Computed values

thermal ALD of Mo on Mo(110) from Mo(PhEt)2, then O3, then H2, doses: 10 Pa for 2 s then 100 Pa for 10 s then 100 Pa for 10 s, with 5 s purges, PhEt: ethylbenzene; a mean-field microkinetic model on rev-vdW-DF2 (worse than guessing on published processes) (remark: this model missed its lab check; the model has no sink for the precursor's carbon, so any that stays limits growth; saturation is unsure, as dense layers rebuild the surface; no growth of Mo, with solid MoO2 favoured; that may be false, as this functional puts deposition too far uphill); net Mo GPC at 100 °C 0.00 atoms/nm²
a single Ru adatom on one layer of pseudomorphic Ag on Pt(111); transition-state theory on RPBE with PBEsol's prefactor (remark: not checked against measurements; the added element's arrangement is assumed; only a scale, as the barrier is under 3 kT); surface-diffusion hop rate per path, lowest-barrier direction, 25 °C 6.1e+11 s⁻¹; surface-diffusion hop rate per path, lowest-barrier direction, 100 °C 7.7e+11 s⁻¹; surface-diffusion hop rate per path, lowest-barrier direction, 250 °C 9.9e+11 s⁻¹; surface-diffusion hop rate per path, lowest-barrier direction, 400 °C 1.1e+12 s⁻¹
hydroxylated monoclinic ZrO2(-111), with 4.5 bridging OH per nm², MoCl5 adsorbed on a full inhibitor layer of (dimethylamino)trimethylsilane (bound by SiMe3(NMe2) + H* → SiC3H9* + C2H7N; 3.0 per nm²), 1.33 nm² cell, gas at 10 Pa; transition-state theory on r2SCAN+rVV10 (remark: not checked against measurements; with estimated vibrations); log10 of the equilibrium site occupancy (fraction of sites) by the intact molecule at 400 °C, neglecting reactions -10.4
alpha-quartz SiO2 (P3221), As on Si's site next to interstitial F, in its lowest form at each charge; DFT-HSE06 (remark: the supercell may bias an open shell's anisotropy; it may have changed its form; not checked against measurements); (+1/0) charge transition level above the VBM at -1.5% hydrostatic volume change 0.167 eV
CdZr2 (I4/mmm, tetragonal); r2SCAN + Boltzmann transport with electron-phonon scattering (remark: this method missed its lab check); electrical resistivity due to phonon scattering at 295 K, current along a 39.4 μΩ·cm; electron-phonon resistivity at 295 K along [001] 45.8 μΩ·cm; phonon-limited ρ (295 K, from direction-averaged σ) 41.3 μΩ·cm; electron mean free path at 295 K, ρλ/ρph 3.22 nm
H3O⁺-assisted Si–O bond cleavage by HF in the low-k organosilicate cluster model Si(CH3)(OH)2-OSiH3 in aqueous solution, 3 further explicit waters, etchant at 1 mol/L, its parts already together, associative path; r2SCAN-D4/SMD//B3LYP-D4 (remark: this method missed its lab check; in ωB97M-V/SMD it lies below a neighboring minimum, so is no barrier from that side); Gibbs free energy change from the isolated reactants to the third transition state (coupled Si-O cleavage and H transfer) at 25 °C 41.9 kJ mol⁻¹
an isolated pair of neutral He and As atoms, lowest electronic state found; scalar-relativistic r2SCAN; splitting between the two lowest-energy electron configurations found (R = 0.07 Å) 0.81 eV; splitting between the two lowest-energy electron configurations found (R = 0.1 Å) 0.79 eV; splitting between the two lowest-energy electron configurations found (R = 0.125 Å) 0.97 eV; splitting between the two lowest-energy electron configurations found (R = 1.6 Å) 0.61 eV; splitting between the two lowest-energy electron configurations found (R = 1.8 Å) 0.33 eV; splitting between the two lowest-energy electron configurations found (R = 2 Å) 0.95 eV
amorphous In2O3, O atom (neighbours In at 2.13 Å (which has 6 O), In at 2.15 Å (5 O), In at 2.18 Å (6 O), In at 2.43 Å (5 O); 3.04 Å from the defect) at an O vacancy (charge +2; the missing O was bonded to 3 In; nearest metals In at 2.1 Å, In at 2.5 Å, In at 3.3 Å, In at 3.4 Å and In at 3.5 Å); r2SCAN with half a core hole (remark: such values missed their lab check; a learned potential made the glass; includes a lasting rearrangement of the glass); change in oxygen K-edge X-ray absorption onset energy from that of the same atom without the defect -0.71 eV; defect-induced shift of the same atom's O K-edge absorption centroid -0.11 eV
C2H2(ads) → 2 CH(ads) on Rh(111) with 15.9 preadsorbed Zn atoms per nm², 1.01 nm² cell; optB88-vdW//rev-vdW-DF2 (remark: not checked against measurements); ΔrE for separately adsorbed species 2.00 eV
α-MoTe2, C_i; r2SCAN+rVV10 (remark: the spin is unsure; a lower state may be missing); unpaired-electron count n_unp at a net charge of +2 0.0; unpaired-electron count n_unp at a net charge of +1 1; unpaired-electron count n_unp at a net charge of 0 0.0; μ_C in the PAW sphere at defect charge state q = +1 0.05 μB
MgO (Fm-3m), Hf on Mg's site, charge +2; DFT-PBEsol; isotropic on-site force constant of Hf 27.9 eV/Å²
H-free a-SiO_xC_y with 9 at.% C (cell composition Si42C10O64), one Cl2 molecule, at one cell's lowest site, centred 3.26 Å from the nearest atom of the undisturbed glass, closest contact Cl to O 3.04 Å; r2SCAN on r2SCAN+rVV10 geometries (remark: not checked against measurements; the glass is a bond-switching model; for the intact gas, which may also react with the glass); E(host + dissolved gas) − E(host) − E(free gas) -0.23 eV
amorphous SiOCN with 11 at.% H (Si40O40N18C10H14 model), one NH3 molecule, at one cell's bottleneck, in a ring of 10 Si, 3 N and 7 O atoms, centred 2.12 Å from the nearest atom of the undisturbed glass, closest contact H to H 1.96 Å, at the transition state; r2SCAN+rVV10 (remark: the glass is a bond-switching model); sum of the net Bader charges of the molecule's atoms 0.02 e; largest bond distance within the molecule 1.017 Å; greatest distance moved by any atom of the glass 0.25 Å; deformation energy of the glass 0.11 eV
amorphous multicomponent oxide with In, Ga and Zn cations in a mole ratio of 2:2:1, O atom (bonded to 3 In and 1 Zn at 2.12 to 2.34 Å), defect-free, quenched sample 2; HSE06 on r2SCAN geometries (remark: such values missed their lab check; a learned potential made the glass); ¹⁷O quadrupolar coupling constant C_Q -2.86 MHz
Al3Sc (Pm-3m), free-standing 1.89 nm thick (111) film, 8 atomic layers, with 3.5 N atoms/nm² adsorbed in an ordered layer on the top face, 300 K, current along [1-21]; DFT-r2SCAN (remark: not checked against measurements); ballistic conductance per width G/W at -0.2 eV relative to the Fermi level 9.61 G₀/nm; ballistic conductance per width G/W at -0.1 eV relative to the Fermi level 8.68 G₀/nm; ballistic conductance per width G/W at +0.1 eV relative to the Fermi level 7.43 G₀/nm; ballistic conductance per width G/W at +0.2 eV relative to the Fermi level 7.61 G₀/nm
B2H6 adsorbed on W(110), with half a layer of O in threefold hollows (2×1), coverage 0.88 per nm², reacted: 1 of its H on 2 W, 1 of its B on 3 W, 2 of its H on 1 W, 1 of its B on 1 W, rearranged, and in the adsorbate 1 B-H bond opened; r2SCAN+rVV10 (remark: not checked against measurements; other products may be lower); reactive adsorption energy from the gas (negative if exothermic) -1.43 eV
splitting of CHNH* into CH* + NH* on the mixed silicon/titanium-terminated Ti5Si3(0001) surface; optB88-vdW//rev-vdW-DF2 (remark: the same calculation in rev-vdW-DF2 missed its lab check; the program warned about an electronic state; its magnetic state may differ from rev-vdW-DF2's); transition-state energy relative to the adsorbed reactant 0.97 eV
gaseous WCl5(NCO), name: pentachloro(isocyanato)tungsten; ωB97M-V without VV10//ωB97X-D3(BJ) (remark: not checked against measurements); mean static electronic polarizability volume α′ 23.5 Å3
aqueous Si–N hydrolysis of the Si(NH2)2F-NHSiH3 cluster model of SiN_x with water as the attacking species, 1 further explicit water, in pure water, associative path; PBE0-D3(BJ)/SMD//B3LYP-D4 (remark: this method missed its lab check); free energy of the pre-reaction complex with respect to the isolated reactants at 25 °C 12.1 kJ mol⁻¹; free energy of activation from the separated reactants to the first transition state at 25 °C (Si–O bond formation with 2 hydrogen transfers) 63.8 kJ mol⁻¹; free energy of intermediate 1 (adduct) at 25 °C with respect to the separated reactants -28.8 kJ mol⁻¹; G_rel of intermediate 2 (adduct, 25 °C, reference: reactants at infinite separation) 36.0 kJ mol⁻¹; G_rel of the 3rd intermediate (adduct, T = 25 °C, zero at isolated reactants) 21.7 kJ mol⁻¹; ΔG‡ of TS4 (Si–N bond scission) measured from the separated reactants at 25 °C 32.5 kJ mol⁻¹
hydroxylated monoclinic HfO2(-111) surface (2.3 terminal OH/nm², 2.3 bridging OH/nm²), surface Hf atom (bonded to 6 O, and to I of the adsorbate; 1.5 Å below the adsorbate-free surface's top heavy atom) beside reacted HI (split into I (on Hf) and H (on O)), coverage 0.76 per nm²; HSE06 ΔSCF on r2SCAN+rVV10 geometries (remark: its lab check passed, but had no case like this; other products may be lower; less sure for a transition metal in a compound); Hf 4f7/2 binding energy shift relative to the substrate peak 0.03 eV
aqueous conversion of [Co(C2H4NO2)2(H2O)2] (octahedral, quartet, ligand bound by 2 amine N and 2 carboxyl O) to [Co(C2H4NO2)2(H2O)] (trigonal bipyramidal, quartet, ligand bound by 2 amine N and 2 carboxyl O), balanced by liquid water; ligand, in any protonation state: glycinate; PBE0-D3(BJ)/SMD//B3LYP-D4 with no outer waters (remark: not checked against measurements); standard Gibbs energy difference (products − reactants) at 25 °C 1.1 kJ mol⁻¹
Mn impurity in a Σ7 [-111](321) symmetric tilt boundary of FCC Ir, substituting for Ir, 3.62 solute atoms per nm²; DFT (LDA); Mn impurity moment 2.52 μB
clean cobalt (0001) surface, reaction MoCl5 → MoCl4* + Cl* at a full inhibitor layer of acetylacetone (enol) (bound by Hacac → C5H7O2* + ½ H2; 2.7 per nm²), 1.47 nm² cell; optB88-vdW//r2SCAN+rVV10 (remark: not checked against measurements; a product has no bond to the surface, and might desorb); ΔEr for forming the adsorbed products from the non-interacting reactants -1.31 eV
4H-SiC (P63mc), C on Si's site next to O on C's site, 4H polytype, charge +2, Cs symmetry; RPBE at r2SCAN's lattice; average C–C bond length over 3 bonds to the defect C 1.523 Å; ⟨d(O–Si)⟩ over 3 Si neighbors of the defect O 1.849 Å